Janus PtSSe (space group P3m1) by vdW-DF-cx => stiffness matrix element C33 32.15 GPa, stiffness matrix element C44 38.92 GPa
trigonal PtSnS2Se2 (space group P3m1, #156) by r2SCAN+rVV10 => stiffness matrix element C33 27.70 GPa, stiffness matrix element C44 11.95 GPa, νH 0.248